compound, space group, method, energy of mixing from Hf3TiTe8 and Zr3TiTe8 in the P2/m structure [meV/atom]
HfZr2TiTe8, P2/m, PBE+D3(BJ), 0.757